First-principles data

InIr3 in Pm-3m (in the unit cell of Pt3In) was studied in SG4 (remark: doubtful), where its mean magnitude of the group velocity on the Fermi surface equals 3.115 10⁵ m/s. Within HSE, ZrAgSe2 in P-3m1 is found to have a frequency of the lowest Γ-point optical mode (negative values denote imaginary frequencies) of 51.36 1/cm. MgZn4S4Te in R3m was studied in GGA-PBEsol, where its C33 equals 119.7 GPa, its C44 equals 22.15 GPa, its Poisson's ratio (Hill) equals 0.318, its polycrystalline longitudinal elastic wave velocity vl equals 4.936 km s⁻¹, its vt (polycrystal) equals 2.552 km s⁻¹ and its Debye temperature derived from elastic moduli equals 305.8 K. ordered Ba0.5Sr0.5Au2AgZn2 in C2/m was studied in r²SCAN+D3(BJ), where its computed energy band gap equals 0.0 eV.